Simulation summary

compound  symmetry  method  wavenumber of the lowest-lying optical phonon at the Brillouin zone centre (negative if imaginary) [cm⁻¹]
CuAu-ordered GaInP<sub>2</sub>  P-4m2  LDA  77.51